Simulation summary

compound  symmetry  system  lab value  theory  remark  result
BiRuNb  F-43m, No. 216  (100) face  -  r²SCAN+rVV10  -  surface energy γ 2.0 J/m^2
NpAsSe  P21/m, No. 11  -  -  DFT-r2SCAN  -  ΔHf -1.5 eV/atom
Cu3KTe2  C2/m, No. 12  -  -  r²SCAN+rVV10  -  ΔHf -0.4 eV/atom
OsPS  P21/c, No. 14  -  density 9.24 g/cm³ (arsenopyrite type, 298 K, X-ray density)  DFT-r2SCAN  -  density ρ 9.12 g cm⁻³; decomposition energy (negative if stable) -91 meV/atom; atomisation energy per atom 5.46 eV/atom
NbO2Br  Ama2, No. 40  -  -  DFT-r2SCAN  -  average volume per atom 18 Å^3/atom
TiSiSe  P4/nmm, No. 129  -  -  r²SCAN+rVV10  -  density ρ 5.22 g cm⁻³; atomisation energy per atom 5.12 eV/atom; D(EF) 0.111 per eV per atom
RbLaO2  P63/mmc  -  -  DFT-r2SCAN  -  calculated energy gap 4.0 eV
MgScLa2  Fm-3m, No. 225  (331) face  -  DFT-PBE  -  surface energy γ 0.9 J/m^2
Pt2PdCs2S4  Cmcm, No. 63  -  -  r²SCAN+rVV10  -  magnetic moment 0.0 μ_B/atom
PtCa  Pm-3m, No. 221  (110) face  -  DFT-PBE  -  workfunction 3.4 eV
SrBiSbO6  P312  -  -  r²SCAN+rVV10  -  calculated energy gap 2.3 eV
In3Pt5  Immm, No. 71  -  -  DFT-r2SCAN  -  density ρ 14.88 g cm⁻³; atomisation energy per atom 4.93 eV/atom; D(EF) 0.398 per eV per atom
Si: the Si(001) surface with 2 Br and 1 H added, and 2 Si removed, structure 0f21bc  -  -  -  DFT-r2SCAN  -  ΔE vs. initial structure 0.14 eV
Li2O  Fm-3m, No. 225  gap: G0W0, wavelength: 589, thickness: 500  -  r²SCAN with independent particles and G0W0's gap, where absorption reaches 1 per μm  by direct transitions alone, 0.52 eV above the indirect gap  photon energy at α = 1 × 10⁴ cm⁻¹ 8.72 eV
GaGeSe  P-3m1, No. 164  -  -  r²SCAN+rVV10  -  average volume per atom 24 Å^3/atom
Mg2Tl2Te3  R-3m, No. 166  -  -  r²SCAN+rVV10  -  average volume per atom 30 Å^3/atom
Zr2PrF11  Ibam, No. 72  -  -  DFT-HSE06  4f levels left out  calculated smallest direct band-gap energy Eg,dir 8.33 eV
LaMo3B3  Pm-3n  (111) surface  -  DFT-r2SCAN  perhaps lowered by a distortion  surface energy γ 1.4 J/m^2
CsY2Pb2  I4/mmm  -  -  DFT-PBE  -  magnetic moment 0.0 μ_B/atom
Rb2SeF6  Fm-3m  -  -  r²SCAN+rVV10  -  density ρ 3.92 g cm⁻³; decomposition energy (negative if stable) 21 meV/atom; atomisation energy per atom 3.50 eV/atom
CoDySi3  I4mm, No. 107  (101) face, spin polarisation off  -  DFT-r2SCAN  -  surface energy γ 1.5 J/m^2
IrRh2Re  P3m1, No. 156  -  -  DFT-r2SCAN  -  average volume per atom 14 Å^3/atom
ZnCdHg2S4  Pm, No. 6  -  -  r²SCAN+rVV10  -  average volume per atom 24 Å^3/atom
Y2CF2  P-3m1  -  -  DFT-r2SCAN  -  density ρ 5.15 g cm⁻³; decomposition energy (negative if stable) -105 meV/atom; atomisation energy per atom 6.23 eV/atom
Th5K2Si12  Immm, No. 71  -  -  DFT-PBE  -  calculated energy gap 0.0 eV
rock-salt BaO  Fm-3m, No. 225  -  band gap 3.8 eV  evGW0  -  calculated energy gap 4.1 eV
rutile MgF2  -  -  -  a learned potential, on slabs that it relaxed and DFT didn't  -  average surface energy of the equilibrium crystal shape from slabs relaxed with a machine-learned potential rather than DFT 0.85 J/m^2; Wulff area fraction of the main facet family from slabs relaxed with a machine-learning potential but not with DFT 46 %; flatness of the equilibrium crystal shape from slabs relaxed with a machine-learning potential rather than DFT 1; elongation of the equilibrium crystal shape from slabs relaxed with a machine-learned potential rather than DFT 1.11; equilibrium morphology sphericity (slabs optimised by ML potential, not by DFT) 0.92
AuAlI4  I-4  -  -  r²SCAN+rVV10  -  ΔHf -0.5 eV/atom
PtSrP  P21/c, No. 14  (10-1) face  -  DFT-r2SCAN  -  workfunction 3.3 eV
Tl2LiBO3  R3, No. 146  -  -  r²SCAN+rVV10  -  density ρ 6.61 g cm⁻³; atomisation energy per atom 4.79 eV/atom
Al9Ga27N36:As  -  -  -  VASP (PBE+U)  -  Et − Ev 0.3733 eV; hole capture barrier 0.0105 eV; temperature position of the DLTS peak 179 K; radiative electron capture coefficient 6.65 10⁻¹³ cm³/s
ZnGeP2S6  P-31c, No. 163  (0001) face  -  HSE06, with the vacuum from r²SCAN  -  ionization potential from the HSE06 hybrid functional 6.10 eV; EA (HSE06) 3.56 eV